Simulation summary

monoclinic BaLaNiBiO6 [No. 8] by GAM (remark: doubtful: it includes the strain energy of another functional's geometry) -> E_f -1.55 eV atom⁻¹
monoclinic Al2B4PAs5 [No. 8] by rSCAN (remark: doubtful: it includes the strain energy of another functional's geometry) -> E_f -0.12 eV atom⁻¹
TiRh5Ni2 [I4/mmm] by r²SCAN -> E_f -0.29 eV atom⁻¹
tetragonal CrAg7 [No. 139] by SevenNet-0 (machine-learned potential) (remark: not the ground state) -> E_f 0.12 eV atom⁻¹
Sc5AsBi4 [Immm] by r²SCAN -> E_f -0.98 eV atom⁻¹
Mo2Ag2NiAl3 [P4mm] by HSE06 -> E_f 0.10 eV atom⁻¹
trigonal CrPtGa [No. 156] by LDA (remark: doubtful: it includes the strain energy of another functional's geometry) -> E_f 0.00 eV atom⁻¹
rhombohedral Sn4S2SeTe [No. 160] by AM05 (remark: doubtful: it includes the strain energy of another functional's geometry) -> E_f -0.43 eV atom⁻¹